First-principles data

Compound, Case, Method, Remark, Result
TaF adspecies on the Si termination of TaSi2(10-12), -, rev-vdW-DF2, this method missed its lab check, formation energy w.r.t. Ta(s) + HF(g) + H2(g) -1.62 eV
F on O's site in amorphous In-Zn oxide (In:Zn = 1:5), "at an O site originally bonded to Zn at 1.94 Å, In at 2.09 Å, In at 2.25 Å, Fermi level at the conduction band minimum, against ½F2 and ½O2", HISS, a learned potential made the glass; not checked against measurements; one site in one model; may include the glass's own relaxation, ΔE_f (charge +1) -1.17 eV
Co/Si-terminated CoSi2(110) with adsorbed SiH2, -, r2SCAN+rVV10//rev-vdW-DF2, the same calculation in rev-vdW-DF2 missed its lab check, formation energy relative to SiH4(g) and H2(g) -0.96 eV
CCHCHCC adsorbed on Ir(211), -, optB88-vdW//rev-vdW-DF2, the same calculation in rev-vdW-DF2 missed its lab check, formation energy relative to CH4(g) and H2(g) 5.30 eV
"surface-bound COH on IrSi (011) in the b < a < c axis setting, Si-terminated", -, RPBE//rev-vdW-DF2, the same calculation in rev-vdW-DF2 missed its lab check, "formation energy E_f with respect to gaseous CH4, H2O and H2 2.39 eV"
Al(CH3CH(CH2)CH3)2 adsorbed on Al-terminated θ-CuAl2(001), -, RPBE//rev-vdW-DF2, the same calculation in rev-vdW-DF2 missed its lab check, formation energy w.r.t. Al(s) + CH4(g) + H2(g) 6.45 eV
Al/Sc-terminated Al3Sc(111) with adsorbed CH2CCHCCH2, -, r2SCAN+rVV10//rev-vdW-DF2, the same calculation in rev-vdW-DF2 missed its lab check, formation energy relative to CH4(g) and H2(g) 6.09 eV
O_i in a-In-Zn-O (In:Zn = 2:1), "at a site where it rests at charge 0 as a peroxide ion, with O bonded to In at 2.26 Å, In at 2.31 Å, In at 2.34 Å, and O bonded to In at 2.22 Å, In at 2.33 Å, Zn at 2.47 Å, Fermi level at the conduction band minimum, against ½O2", HSE06, "a learned potential made the glass; not checked against measurements, and a related check on crystals missed; a single hole may be bound too weakly; one site in one model", ΔE_f (charge -1) 0.33 eV
peroxo defect of charge +2 arising from hole self-trapping in noncrystalline In-Ga oxide (In:Ga molar ratio 1:5), "on atoms within a few Å of an O site at the top of the valence band, originally bonded to Ga at 1.86 Å, In at 2.03 Å, In at 2.13 Å, Fermi level at the conduction band minimum, against the perfect film", DD-PBE0, "a learned potential made the glass; not checked against measurements, and a related check on crystals missed; one site in one model", ΔE_f (charge +2) 4.89 eV
interstitial Cl in amorphous InGaZnO4, "at a site where it rests at charge -1 as a chloride ion, with Cl bonded to Zn at 2.39 Å, In at 2.70 Å, Zn at 2.71 Å, In at 2.83 Å, Fermi level at the conduction band minimum, against ½Cl2", HSE06 (relaxed in HSE06), a learned potential made the glass; not checked against measurements; one site in one model; includes a lasting rearrangement of the glass, ΔE_f (charge -1) -0.87 eV
CN adsorbed on Ru(10-11), -, optB88-vdW//rev-vdW-DF2, the same calculation in rev-vdW-DF2 missed its lab check, "formation energy E_f with respect to gaseous CH4, NH3 and H2 1.13 eV"
V_O defect in the interface region of a-HfO2 on a-In2O3, "6.5 Å into the amorphous In2O3 from interface 1, at a site bonded to 4 In, Fermi level at the VBM of amorphous In2O3, against O2 molecules", HISS, one site in one model; a lower structure may be missing; not checked against measurements, "ΔE_f, charge state +2 -2.34 eV"